Calculated properties

Crystal & Space group & System & Functional & Remark & Lowest stable charge state [e] \\
\hline
Al8SbAs7 & F-43m & interstitial Mg, an ordered alloy & r2SCAN with HSE06 band edges & a lower state may be missing; the guest may have taken a host atom's site; a further charge may be stable & 0.00 \\
Ga3AlP4 & P-43m & Ag on Ga's site, an ordered alloy & HSE06 & - & -2 \\
Al₃GaP₄ & P4̄3m, no. 215 & Cu_Al defect, ordered phase of the alloy & HSE06 & this method missed its lab check & -2 \\
alpha-alumina & R3̄c, no. 167 & Pᵢ defect & HSE06 & a lower state may be missing; the guest may have taken a host atom's site; this method missed its lab check & -3 \\
AlGa₇As₈ & F4̄3m, no. 216 & Ni_Al defect, ordered phase of the alloy & HSE06 & a charge may not be stable; this method missed its lab check & -2 \\
Zn₃MgSe₄ & P4̄3m, no. 215 & Mo_Mg defect, ordered phase of the alloy & r2SCAN with HSE06 band edges & a charge may not be stable & -1 \\
polar orthorhombic hafnium oxide & Pca2₁, no. 29 & Re_Hf defect & r2SCAN with HSE06 band edges & a further charge may be stable & -5 \\
MgAl2O4 spinel & Fd-3m & interstitial Fe & DD-RSH-CAM & a lower state may be missing; a charge may not be stable; this method missed its lab check & -2 \\
trigonal Te & P3121 & interstitial Al & DD-RSH-CAM & a lower state may be missing; a charge may not be stable; a further charge may be stable; this method missed its lab check & -1 \\
CdMg₃Te₄ & P4̄3m, no. 215 & Ru_Mg defect, ordered phase of the alloy & DD-RSH-CAM & - & -1 \\
3C-gallium phosphide & - & Nb_Ga defect & DD-RSH-CAM & - & -1 \\
orthorhombic antimony selenide & Pnma, no. 62 & Niᵢ defect & r2SCAN+rVV10 with HSE06 band edges & a lower state may be missing; a further charge may be stable & 0.00 \\